| Formula | Space group | Case | Method | WF [eV] |
|---|---|---|---|---|
| Sc4RhNi2 intermetallic | R-3m, #166 | (0001) slab, 21.6 Å thick film | vdW-DF-cx | 2.73 |